rev-vdW-DF2 run on MgGeO2 (P4mm, No. 99), under 6 GPa (remark: doubtful) finished: mean electron effective mass = 0.86 m_e
GLLB-SC run on PAsO4 (Pnma, No. 62), -1% (100) biaxial strain finished: mean electron effective mass = 1.27 m_e
r²SCAN run on MoSTe, ultrathin sheet, uniaxial strain εxx = +1%, x ∥ shortest lattice vector finished: mean electron effective mass = 0.59 m_e
GLLB-SC run on Mo2S3Te, ultrathin sheet finished: mean electron effective mass = 0.47 m_e
GGA-PBE run on Sn2GeSiO8 (Pmmm), +1.6% uniaxial strain along [100], other dimensions held finished: mean electron effective mass = 0.18 m_e
GGA-PBEsol run on LiF (Fm-3m), +1.6% uniaxial strain along [001], other dimensions held (remark: doubtful) finished: mean electron effective mass = 0.88 m_e
PW91 run on Ag2TaNbO6 (R-3, No. 148) finished: mean electron effective mass = 0.45 m_e
PBE+D3 run on orthorhombic tridymite (SiO2) (C222_1, No. 20), uniaxial ε_[010] = +2%, ε⊥ = 0 finished: mean electron effective mass = 0.56 m_e; vs experiment: SiO2 (amorphous): electron mass 0.5 m_e (film, tunnelling effective mass, thermally grown thin oxide, Fowler-Nordheim tunnelling)
r2SCAN+rVV10 run on spinel ZnCr2S4 (Fd-3m) finished: mean electron effective mass = 0.31 m_e
GGA-PBE run on LiAlSn2P4 (I-4, No. 82) (remark: doubtful) finished: mean electron effective mass = 0.23 m_e
GLLB-SC run on BeCdZnS3 (P3m1) finished: mean electron effective mass = 0.23 m_e
r²SCAN run on V2O5 (Cm) (remark: doubtful) finished: mean electron effective mass = 4.31 m_e
r²SCAN run on Pb4GeSe3Te2 (Cm, No. 8) finished: mean electron effective mass = 0.24 m_e
GLLB-SC run on Ga4Al4P7As (P3m1, No. 156), ε_[0001] = -0.5%, uniaxial finished: mean electron effective mass = 0.34 m_e
GGA-PBE run on CsTlCl3 (Fm-3m, No. 225) finished: mean electron effective mass = 0.30 m_e
rev-vdW-DF2 run on GeBi4Te7 (P-3m1, No. 164), +2% (0001) biaxial strain (remark: doubtful: the gap is so narrow that the bands may be inverted) finished: mean electron effective mass = 0.11 m_e; vs experiment: GeBi4Te7 (P-3m1): electron mass 0.27 m_e (298 K, conductivity mass, strongly degenerate n-type, plasma-edge reflectivity)
LDA run on Na3H6TaO7 (R3, No. 146) finished: mean electron effective mass = 0.54 m_e
LDA run on Ba4HfZr3O12 (Im-3m, No. 229) finished: mean electron effective mass = 0.46 m_e
PBE+D3(BJ) run on Bi4Se3Te3 (Pm, No. 6), +1% (001) biaxial strain (remark: doubtful: the k-points may have missed a band edge, or a crossing of bands) finished: mean electron effective mass = 0.15 m_e
GGA-PBEsol run on HfGeSi2O8 (I-4m2, No. 119) finished: mean electron effective mass = 0.37 m_e
GGA-PBEsol run on Hf5SiN8 (F-43m, No. 216) finished: mean electron effective mass = 0.27 m_e
GGA-PBE run on PbFe2SnO6 (R3, No. 146) finished: mean electron effective mass = 1.03 m_e
GGA-PBEsol run on Ga5AlP2As4 (R3, No. 146), under 2 GPa finished: mean electron effective mass = 0.13 m_e
revPBE+D3(BJ) run on GaPSe4 (I-4, No. 82), -2.4% (001) biaxial strain (remark: doubtful: it relaxed to a cell whose proportions differ from the given one's by over 8%) finished: mean electron effective mass = 0.66 m_e
PBE+D3(BJ) run on PbSnCl6 (R3) finished: mean electron effective mass = 1.43 m_e
GGA-PBEsol run on BaSrMoWO8 (I-4, No. 82) finished: mean electron effective mass = 2.22 m_e
GLLB-SC run on sphalerite ZnSe, ε_[110] = -2.4%, uniaxial finished: mean electron effective mass = 0.12 m_e; vs experiment: unstrained ZnSe (zincblende, F-43m): electron mass 0.14 m_e
vdW-DF-C09 run on Mg4CdS5 (I-4m2, No. 119) finished: mean electron effective mass = 0.25 m_e
LDA run on Cu2S (Pn-3m, No. 224) finished: mean electron effective mass = 0.19 m_e
GGA-PBE run on CdMnCl4, ultrathin sheet, +2% in-plane uniaxial strain perpendicular to the shortest lattice vector (remark: doubtful) finished: mean electron effective mass = 1.03 m_e
PBE+D3(BJ) run on InGaZnO4 (R3m, No. 160) finished: mean electron effective mass = 0.18 m_e; vs experiment: InGaZnO4 (amorphous): electron mass 0.34 m_e
r²SCAN run on Ga2Se3 (P6_122, No. 178) finished: mean electron effective mass = 0.16 m_e